NaCl-type GdS, (110) slab, 9.8 Å film by PBE+D4+U (remark: not the ground state) -> net magnetization 3.69 μ_B/atom